r²SCAN predicts that CaCs6Ge8 (space group Pa-3, no. 205) has a shear modulus G of 4 GPa and a modulus of elasticity of 12 GPa.